Simulation summary

Cu2 Na2 O6 Te1 (space group C2/m, no. 12), Ta-for-Te substitution, 1 in 4; PBEsol; a-axis length 5.794 Å; unit-cell edge length b 8.611 Å; c 6.009 Å; average distance from the impurity site to the 6 nearest atoms 2.005 Å; change in cell volume per atom -0.131 %
TiC (space group P63/mmc); r2SCAN; density of states within about 0.4 eV of the Fermi energy 0.118 states/eV per atom